formula, space group, functional, result
Pt6Sc2B, "R-3m, no. 166", DFT-r2SCAN, orbital-resolved DOS at E_F for Sc 3d (eV⁻¹ per Sc atom) 0.23; orbital-resolved DOS at E_F for Pt 5d (eV⁻¹ per Pt atom) 0.24; orbital-resolved DOS at E_F for B 2p (eV⁻¹ per B atom) 0.27
Pt9Ni2Cr, "P4/mmm, no. 123", DFT-r2SCAN, average Bader volume of Cr 9.3 Å³; average Bader volume of Ni 9.9 Å³; average Bader volume of Pt 16.0 Å³
Sr3UO6, P21/c, r2SCAN + spin-orbit coupling, valence-band spin-splitting energy 0.00 meV; valence-band spin-splitting coefficient α 0.00 eV Å; spin-splitting energy ΔE (CB) 0.00 meV; conduction-band spin-splitting coefficient α 0.00 eV Å
ZnGe2F6, "C2/c, no. 15", r2SCAN+rVV10, mean Bader effective charge Q_B of Zn 1.52 e; mean Bader effective charge Q_B of Ge 1.52 e; mean Bader effective charge Q_B of F -0.76 e